Computed values

- monoclinic potassium bismuth oxide (KBiO2) in C2/c, (11-1) facet: r²SCAN surface energy γ 0.30 J m⁻²
- (0001) hexagonal AlV4GeC2 surface in P-6m2: r²SCAN surface energy γ 2.35 J m⁻²
- Cr2B3 in Cmcm, (101) surface, no spin: LDA surface energy γ 2.66 J m⁻²
- (11-1) monoclinic NdK2As5O15 surface in Cc: r²SCAN (remark: may be polar) surface energy γ 0.65 J m⁻²
- tetragonal silver indium aluminum selenide (Ag2InAlSe4) in I-4, (102) facet: r²SCAN surface energy γ 0.42 J m⁻²
- YPt3Si in P4mm, (001) surface: r²SCAN surface energy γ 1.47 J m⁻²
- (310) tetragonal Al2TeSe2 surface in I41md: r²SCAN+rVV10 surface energy γ 0.62 J m⁻²
- (11-21) alpha-zirconium surface: r²SCAN surface energy γ 1.84 J m⁻²; vs experimental value: Zr (α (hcp), P63/mmc): mean surface energy = 1.9 J/m²
- orthorhombic YMg2In3 intermetallic in Cmmm, (110) facet: r²SCAN surface energy γ 0.79 J m⁻²
- (311) cubic carbon surface in Fd-3m: r²SCAN surface energy γ 4.71 J m⁻²; vs experimental value: C (diamond, Fd-3m): surface energy = 5 J/m² (freshly cleaved, rounded value)
- Gd3Pt in Pnma, (031) surface: r²SCAN surface energy γ 0.95 J m⁻²
- orthorhombic yttrium indium oxide (Y5In2O2) in Imma, (121) facet: r²SCAN surface energy γ 0.99 J m⁻²
- monoclinic copper aluminum sulfide (Cu2AlS3) in Cc, (110) facet: r²SCAN surface energy γ 0.57 J m⁻²
- (310) tetragonal Ti4ON surface in I41md: r²SCAN surface energy γ 2.26 J m⁻²
- tetragonal magnesium cadmium selenide (MgCd3Se4) in I-42m, (110) facet: r²SCAN+rVV10 surface energy γ 0.52 J m⁻²
- hexagonal niobium aluminum carbide (Nb3AlC2) in P63/mmc, (10-10) facet: r²SCAN+rVV10 surface energy γ 2.45 J m⁻²